Computed values

## a-Ge₄₈Se₃₂Te₂₀
r2SCAN+rVV10 results
remark: a learned potential made the glass
phonon heat capacity Cv(100 K) in the harmonic approximation: 0.213 kJ/(kg K)
phonon heat capacity Cv(150 K) in the harmonic approximation: 0.249 kJ/(kg K)
phonon heat capacity Cv(200 K) in the harmonic approximation: 0.266 kJ/(kg K)
phonon heat capacity Cv(250 K) in the harmonic approximation: 0.274 kJ/(kg K)
phonon heat capacity Cv(300 K) in the harmonic approximation: 0.279 kJ/(kg K)
phonon heat capacity Cv(400 K) in the harmonic approximation: 0.284 kJ/(kg K)

## amorphous Al72Sr28 oxide
r2SCAN+rVV10 results
remark: a learned potential made the glass
phonon heat capacity Cv(500 K) in the harmonic approximation: 0.766 kJ/(kg K)
phonon heat capacity Cv(600 K) in the harmonic approximation: 0.801 kJ/(kg K)

## a-Ge₃₂Se₂₈Te₂₁S₁₉
r2SCAN+rVV10 results
remark: a learned potential made the glass
phonon heat capacity Cv(500 K) in the harmonic approximation: 0.311 kJ/(kg K)
phonon heat capacity Cv(600 K) in the harmonic approximation: 0.313 kJ/(kg K)

## amorphous 82SiO₂-6La₂O₃-8.7BaO-3.3K₂O (mol%)
r2SCAN+rVV10 results
remark: a learned potential made the glass
phonon heat capacity Cv(500 K) in the harmonic approximation: 0.715 kJ/(kg K)
phonon heat capacity Cv(600 K) in the harmonic approximation: 0.756 kJ/(kg K)

## amorphous Si55Li33Y12 oxide
r2SCAN+rVV10 results
remark: a learned potential made the glass
phonon heat capacity Cv(500 K) in the harmonic approximation: 0.969 kJ/(kg K)
phonon heat capacity Cv(600 K) in the harmonic approximation: 1.02 kJ/(kg K)

## amorphous Si5Se63Te32
r2SCAN+rVV10 results
remark: a learned potential made the glass
phonon heat capacity Cv(100 K) in the harmonic approximation: 0.204 kJ/(kg K)
phonon heat capacity Cv(150 K) in the harmonic approximation: 0.233 kJ/(kg K)
phonon heat capacity Cv(200 K) in the harmonic approximation: 0.247 kJ/(kg K)
phonon heat capacity Cv(250 K) in the harmonic approximation: 0.254 kJ/(kg K)
phonon heat capacity Cv(300 K) in the harmonic approximation: 0.259 kJ/(kg K)
phonon heat capacity Cv(400 K) in the harmonic approximation: 0.264 kJ/(kg K)

## amorphous Hf35La25Y25Ti15 oxide
r2SCAN+rVV10 results
remark: a learned potential made the glass
phonon heat capacity Cv(500 K) in the harmonic approximation: 0.403 kJ/(kg K)
phonon heat capacity Cv(600 K) in the harmonic approximation: 0.415 kJ/(kg K)

## a-As₁₉Si₁₈Sb₅Se₅₈
r2SCAN+rVV10 results
remark: a learned potential made the glass
phonon heat capacity Cv(100 K) in the harmonic approximation: 0.219 kJ/(kg K)
phonon heat capacity Cv(150 K) in the harmonic approximation: 0.267 kJ/(kg K)
phonon heat capacity Cv(200 K) in the harmonic approximation: 0.294 kJ/(kg K)
phonon heat capacity Cv(250 K) in the harmonic approximation: 0.311 kJ/(kg K)
phonon heat capacity Cv(300 K) in the harmonic approximation: 0.321 kJ/(kg K)
phonon heat capacity Cv(400 K) in the harmonic approximation: 0.333 kJ/(kg K)

## a-Sr₀.₃₁B₀.₂₈Al₀.₂₃Si₀.₁₈O₀.₆₈₈N₀.₄₉₈
r2SCAN+rVV10 results
remark: a learned potential made the glass
phonon heat capacity Cv(100 K) in the harmonic approximation: 0.236 kJ/(kg K)
phonon heat capacity Cv(150 K) in the harmonic approximation: 0.350 kJ/(kg K)
phonon heat capacity Cv(200 K) in the harmonic approximation: 0.445 kJ/(kg K)
phonon heat capacity Cv(250 K) in the harmonic approximation: 0.522 kJ/(kg K)
phonon heat capacity Cv(300 K) in the harmonic approximation: 0.586 kJ/(kg K)
phonon heat capacity Cv(400 K) in the harmonic approximation: 0.679 kJ/(kg K)

## amorphous Si50Te50 oxide
r2SCAN+rVV10 results
remark: a learned potential made the glass
phonon heat capacity Cv(500 K) in the harmonic approximation: 0.574 kJ/(kg K)
phonon heat capacity Cv(600 K) in the harmonic approximation: 0.601 kJ/(kg K)

## amorphous 36.1Al₂O₃-31.9Y₂O₃-31.9HfO₂ (mol%)
r2SCAN+rVV10 results
remark: a learned potential made the glass
phonon heat capacity Cv(500 K) in the harmonic approximation: 0.541 kJ/(kg K)
phonon heat capacity Cv(600 K) in the harmonic approximation: 0.562 kJ/(kg K)

## amorphous 77Ta₂O₅-23TiO₂ (mol%)
r2SCAN+rVV10 results
remark: a learned potential made the glass
phonon heat capacity Cv(500 K) in the harmonic approximation: 0.371 kJ/(kg K)
phonon heat capacity Cv(600 K) in the harmonic approximation: 0.385 kJ/(kg K)

## amorphous 55In₂O₃-45GeO₂ (mol%)
r2SCAN+rVV10 results
remark: a learned potential made the glass
phonon heat capacity Cv(500 K) in the harmonic approximation: 0.458 kJ/(kg K)
phonon heat capacity Cv(600 K) in the harmonic approximation: 0.472 kJ/(kg K)

## amorphous 80.2Ta₂O₅-19.8HfO₂ (mol%)
r2SCAN+rVV10 results
remark: a learned potential made the glass
phonon heat capacity Cv(500 K) in the harmonic approximation: 0.344 kJ/(kg K)
phonon heat capacity Cv(600 K) in the harmonic approximation: 0.356 kJ/(kg K)

## amorphous Co₈₉P₆B₅ alloy
r2SCAN results
remark: a learned potential made the glass; some cells are partly ordered
phonon heat capacity Cv(500 K) in the harmonic approximation: 0.438 kJ/(kg K)
phonon heat capacity Cv(600 K) in the harmonic approximation: 0.443 kJ/(kg K)

## amorphous Ge8Se61S31
r2SCAN+rVV10 results
remark: a learned potential made the glass
phonon heat capacity Cv(500 K) in the harmonic approximation: 0.379 kJ/(kg K)
phonon heat capacity Cv(600 K) in the harmonic approximation: 0.382 kJ/(kg K)

## amorphous 61.3Ta₂O₅-31.9HfO₂-6.7La₂O₃ (mol%)
r2SCAN+rVV10 results
remark: a learned potential made the glass
phonon heat capacity Cv(100 K) in the harmonic approximation: 0.129 kJ/(kg K)
phonon heat capacity Cv(150 K) in the harmonic approximation: 0.186 kJ/(kg K)
phonon heat capacity Cv(200 K) in the harmonic approximation: 0.230 kJ/(kg K)
phonon heat capacity Cv(250 K) in the harmonic approximation: 0.264 kJ/(kg K)
phonon heat capacity Cv(300 K) in the harmonic approximation: 0.289 kJ/(kg K)
phonon heat capacity Cv(400 K) in the harmonic approximation: 0.322 kJ/(kg K)

## a-Ge₂₈Si₁₇Te₂₉Se₂₆
r2SCAN+rVV10 results
remark: a learned potential made the glass
phonon heat capacity Cv(100 K) in the harmonic approximation: 0.202 kJ/(kg K)
phonon heat capacity Cv(150 K) in the harmonic approximation: 0.240 kJ/(kg K)
phonon heat capacity Cv(200 K) in the harmonic approximation: 0.261 kJ/(kg K)
phonon heat capacity Cv(250 K) in the harmonic approximation: 0.273 kJ/(kg K)
phonon heat capacity Cv(300 K) in the harmonic approximation: 0.281 kJ/(kg K)
phonon heat capacity Cv(400 K) in the harmonic approximation: 0.290 kJ/(kg K)

## a-As₂₉Ag₂₂Ge₁₉Se₃₀
r2SCAN+rVV10 results
remark: a learned potential made the glass
phonon heat capacity Cv(500 K) in the harmonic approximation: 0.296 kJ/(kg K)
phonon heat capacity Cv(600 K) in the harmonic approximation: 0.297 kJ/(kg K)

## amorphous W₇₆Al₂₄ alloy
r2SCAN results
remark: a learned potential made the glass; some cells are partly ordered
phonon heat capacity Cv(100 K) in the harmonic approximation: 0.107 kJ/(kg K)
phonon heat capacity Cv(150 K) in the harmonic approximation: 0.133 kJ/(kg K)
phonon heat capacity Cv(200 K) in the harmonic approximation: 0.146 kJ/(kg K)
phonon heat capacity Cv(250 K) in the harmonic approximation: 0.154 kJ/(kg K)
phonon heat capacity Cv(300 K) in the harmonic approximation: 0.159 kJ/(kg K)
phonon heat capacity Cv(400 K) in the harmonic approximation: 0.164 kJ/(kg K)

## amorphous Zr₇₃Ta₂₀Fe₇ alloy
r2SCAN results
remark: a learned potential made the glass; some cells are partly ordered
phonon heat capacity Cv(500 K) in the harmonic approximation: 0.231 kJ/(kg K)
phonon heat capacity Cv(600 K) in the harmonic approximation: 0.232 kJ/(kg K)

## amorphous Zr36La26Si26Hf12 oxide
r2SCAN+rVV10 results
remark: a learned potential made the glass
phonon heat capacity Cv(500 K) in the harmonic approximation: 0.491 kJ/(kg K)
phonon heat capacity Cv(600 K) in the harmonic approximation: 0.510 kJ/(kg K)

## a-As₃₀Ge₂₄Te₂₆S₂₀
r2SCAN+rVV10 results
remark: a learned potential made the glass
phonon heat capacity Cv(500 K) in the harmonic approximation: 0.307 kJ/(kg K)
phonon heat capacity Cv(600 K) in the harmonic approximation: 0.309 kJ/(kg K)

## amorphous 37.9In₂O₃·33.1ZnO·29SnO₂
r2SCAN+rVV10 results
remark: a learned potential made the glass
phonon heat capacity Cv(100 K) in the harmonic approximation: 0.174 kJ/(kg K)
phonon heat capacity Cv(150 K) in the harmonic approximation: 0.252 kJ/(kg K)
phonon heat capacity Cv(200 K) in the harmonic approximation: 0.311 kJ/(kg K)
phonon heat capacity Cv(250 K) in the harmonic approximation: 0.353 kJ/(kg K)
phonon heat capacity Cv(300 K) in the harmonic approximation: 0.384 kJ/(kg K)
phonon heat capacity Cv(400 K) in the harmonic approximation: 0.422 kJ/(kg K)

## amorphous B60Li25Si15 oxide
r2SCAN+rVV10 results
remark: a learned potential made the glass
phonon heat capacity Cv(500 K) in the harmonic approximation: 1.28 kJ/(kg K)
phonon heat capacity Cv(600 K) in the harmonic approximation: 1.38 kJ/(kg K)

## amorphous Fe₆₀Co₂₉Nb₁₁ alloy
r2SCAN results
remark: a learned potential made the glass; some cells are partly ordered
phonon heat capacity Cv(500 K) in the harmonic approximation: 0.399 kJ/(kg K)
phonon heat capacity Cv(600 K) in the harmonic approximation: 0.402 kJ/(kg K)

## amorphous Zr62Ta24Hf14 oxide
r2SCAN+rVV10 results
remark: a learned potential made the glass
phonon heat capacity Cv(100 K) in the harmonic approximation: 0.146 kJ/(kg K)
phonon heat capacity Cv(150 K) in the harmonic approximation: 0.225 kJ/(kg K)
phonon heat capacity Cv(200 K) in the harmonic approximation: 0.287 kJ/(kg K)
phonon heat capacity Cv(250 K) in the harmonic approximation: 0.334 kJ/(kg K)
phonon heat capacity Cv(300 K) in the harmonic approximation: 0.367 kJ/(kg K)
phonon heat capacity Cv(400 K) in the harmonic approximation: 0.411 kJ/(kg K)

## a-As₃₅Sb₁₂Te₅₃
r2SCAN+rVV10 results
remark: a learned potential made the glass
phonon heat capacity Cv(500 K) in the harmonic approximation: 0.227 kJ/(kg K)
phonon heat capacity Cv(600 K) in the harmonic approximation: 0.228 kJ/(kg K)

## amorphous Al60Si40 oxynitride with 50% N
r2SCAN+rVV10 results
remark: a learned potential made the glass
phonon heat capacity Cv(500 K) in the harmonic approximation: 0.988 kJ/(kg K)
phonon heat capacity Cv(600 K) in the harmonic approximation: 1.05 kJ/(kg K)

## a-Ga₂₈Sb₂₇Te₃₉Se₆
r2SCAN+rVV10 results
remark: a learned potential made the glass
phonon heat capacity Cv(100 K) in the harmonic approximation: 0.181 kJ/(kg K)
phonon heat capacity Cv(150 K) in the harmonic approximation: 0.206 kJ/(kg K)
phonon heat capacity Cv(200 K) in the harmonic approximation: 0.217 kJ/(kg K)
phonon heat capacity Cv(250 K) in the harmonic approximation: 0.223 kJ/(kg K)
phonon heat capacity Cv(300 K) in the harmonic approximation: 0.226 kJ/(kg K)
phonon heat capacity Cv(400 K) in the harmonic approximation: 0.229 kJ/(kg K)

## a-Ga₂₈Se₇₂
r2SCAN+rVV10 results
remark: a learned potential made the glass
phonon heat capacity Cv(100 K) in the harmonic approximation: 0.224 kJ/(kg K)
phonon heat capacity Cv(150 K) in the harmonic approximation: 0.269 kJ/(kg K)
phonon heat capacity Cv(200 K) in the harmonic approximation: 0.291 kJ/(kg K)
phonon heat capacity Cv(250 K) in the harmonic approximation: 0.303 kJ/(kg K)
phonon heat capacity Cv(300 K) in the harmonic approximation: 0.310 kJ/(kg K)
phonon heat capacity Cv(400 K) in the harmonic approximation: 0.317 kJ/(kg K)

## amorphous 62.5SiO₂-25Al₂O₃-12.5GeO₂ (mol%)
r2SCAN+rVV10 results
remark: a learned potential made the glass
phonon heat capacity Cv(500 K) in the harmonic approximation: 0.924 kJ/(kg K)
phonon heat capacity Cv(600 K) in the harmonic approximation: 0.980 kJ/(kg K)